First-principles data

| Compound | Theory | Remark | Reactant Sc-I distance to the leaving group [Å] | Wiberg-Mayer bond order to the leaving group (total) | Reciprocal of the compliance constant of the bond that breaks [N/m] | sum of Bader atomic charges over the leaving ligand in the reactant [e] | Electronic dissociation energy with fragments kept at their geometries in the reactant [kJ mol⁻¹] |
|---|---|---|---|---|---|---|---|
| gas-phase reaction ScI2 → ScI + I | PBE0-D3(BJ) | - | 2.669 | 0.88 | 122 | -0.70 | 394 |
| gas-phase reaction ScI → Sc + I | PBE0-D3(BJ) | a ground state's spin is unsure | 2.637 | 1.03 | 135 | -0.68 | 334 |
| the gas-phase reaction ScCp2I → ScCp2 + I | PBE0-D3(BJ) | - | 2.769 | 0.78 | 102 | -0.70 | 405 |